{"compound": "the reaction SiCl* → Cl* + Si* on Ni/Si-terminated NiSi(111)", "method": "harmonic transition-state theory on r²SCAN+rVV10//rev-vdW-DF2", "remark": "the same calculation in rev-vdW-DF2 missed its lab check on barriers", "200 °C forward rate constant, log10(k/s⁻¹)": 5.6, "300 °C forward rate constant, log10(k/s⁻¹)": 6.8, "400 °C forward rate constant, log10(k/s⁻¹)": 7.6, "log10 of the site-normalized backward rate constant in s⁻¹ at unit coverages, 300 °C": 2.9}
{"compound": "gas-phase reaction Al(CH2CHCH2)(N(CH3)2)2 → Al(N(CH3)2) + CH3N(CH3)CH2CHCH2", "method": "PBE0-D3(BJ)", "modulus of the imaginary harmonic frequency of the transition structure [cm-1]": 497, "length of the breaking Al-C bond in the transition state [angstrom]": 2.46, "length of the breaking Al-N bond in the transition state [angstrom]": 1.911, "d(C–N) at the transition state for the incipient bond [angstrom]": 1.907}
{"compound": "acetylacetone (enol) adsorbed on hydroxylated monoclinic HfO2(-111), with 2.3 terminal OH and 2.3 bridging OH per nm²", "system": "coverage 0.76 per nm², intact", "method": "ωB97M-V//r²SCAN+rVV10", "remark": "not checked against measurements; at best metastable, as a reacted form is lower in r2SCAN+rVV10; a bond of the surface opens", "adsorption energy, defined as E(adsorbate/surface) − E(surface) − E(free adsorbate) [eV]": -1.68}
{"compound": "α-cristobalite SiO2(101) with 4.9 F per nm²", "system": "etch step (*O)SiF3 + COF2(g) → *OCOF + SiF4(g) (COF2 breaking the last Si-O back bond; once the site has reacted with 2 HF), 1.63 nm² cell", "method": "r²SCAN+rVV10", "remark": "this method missed its lab check on barriers", "barrier height ΔE‡ above the adsorbed pre-reaction complex [eV]": 1.98, "transition state energy ETS referenced to the free reactants [eV]": 1.55, "Ea,rev (from adsorbed products) [eV]": 1.97}
{"compound": "NH3 adsorbed on bare β-Mo2N(001)", "system": "coverage 0.69 per nm², intact", "method": "r²SCAN+rVV10", "remark": "the surface is metastable, as it has a lower form", "total Bader charge summed over the adsorbate atoms, net of nuclear charge [e]": 0.07, "ΔWF on adsorption [eV]": -0.51}
{"compound": "clean Si(111)-2×2 with adatoms", "system": "band of the symmetric Ge-H stretch of GeH3 bonded to Si (one mode per cell) at the reacting site after the step GeH4(g) → GeH3* + H* (at an adatom and the nearest rest atom (bare Si and bare Si)), 1.5 nm² surface cell", "method": "DFT-PBEsol", "remark": "not checked against measurements; the product may have lower forms", "out-of-plane IR intensity per cell [km/mol]": 58}
{"compound": "a-In–Ga–Zn–O with cation ratio In:Ga:Zn = 1:1:4", "system": "O atom (neighbours Ga at 1.90 Å (which has 4 O), Zn at 2.02 Å (5 O), Zn at 2.07 Å (4 O), Zn at 2.10 Å (5 O); 3.96 Å from the defect) at an O vacancy (charge 0; the missing O was bonded to 1 In, 1 Ga and 1 Zn; nearest metals Ga at 1.4 Å, Zn at 1.5 Å, In at 2.8 Å, Ga at 3.3 Å and Zn at 3.5 Å), broadening = 1 eV, energy calibrated to expt. ZnO peak", "method": "r²SCAN with a full core hole", "remark": "not checked against measurements; a learned potential made the glass", "maximum cross-section σ_max of the 1st of 3 O K-edge absorption peaks [Mb]": 1.13, "O K-edge XAS intensity at the top of peak 2 of 3 (as a cross section) [Mb]": 0.81, "oxygen K-edge X-ray absorption cross section at peak 3 of 3 [Mb]": 0.52}
{"compound": "SiH3CH3 on W(110)", "method": "detailed balance with unit sticking on RPBE//rev-vdW-DF2", "remark": "the same calculation in rev-vdW-DF2 missed its lab check on binding energies", "log10 k_des(200 °C) in s⁻¹": -6.3, "log10 k_des(300 °C) in s⁻¹": -2.3, "log10 k_des(400 °C) in s⁻¹": 0.4}